Crystal & System & Method & Remark & Thermochemical threshold energy at 0 K [eV] \\
\hline
the gas-phase dissociative electron attachment e⁻ + n-C4F9 → n-C3F7⁻ + CF2 & parent molecule: nonafluorobutyl radical & B2GP-PLYP-D3(BJ)//ωB97X-D3(BJ) & not checked against measurements & 0.32 \\
gas-phase ion-pair formation e⁻ + SnH3(NHMe) → SnH2(NHMe)⁺ + H⁻ + e⁻ & - & r²SCAN-D4//ωB97X-D3(BJ) & not checked against measurements & 9.03 \\
gas-phase negative ion formation via e⁻ + TaO$_2$Cl → TaO$_2$ + Cl⁻ & - & ωB97M-V//ωB97X-D3(BJ) & not checked against measurements & 1.07 \\
dissociative electron attachment to gas-phase TaF$_3$ yielding TaF$_2$⁻ + F & - & PBE0-D3(BJ)//ωB97X-D3(BJ) & not checked against measurements; a ground state's spin is unsure & 5.11 \\